Formula; Space group; System; Method; Remark; Result
chalcopyrite ZnGeAs2; I-42d; interstitial As; HSE06 hybrid DFT; -; "ε(+/0) − Ev 0.56 eV; Ec − ε(+/0) 0.48 eV; ε(0/-) − Ev 0.73 eV; Ec − ε(0/-) 0.30 eV"
4H-aluminium nitride; P63mc; N_{i}; r2SCAN with HSE06 band edges; further charges may be stable; ε(3+/2+) − Ev 0.23 eV
Ba2Ge; Pnma; Ga on Ge's site; HSE06 hybrid DFT; -; "ε(0/-) − Ev 0.25 eV; Ec − ε(0/-) 0.07 eV"
Ca2Sb2S5; P21/c; V_{S}, site 4e at 0.5 0.01 0.65; DD-RSH-CAM; further charges may be stable; "ε(2+/0) − Ev 0.92 eV; Ec − ε(2+/0) 1.47 eV"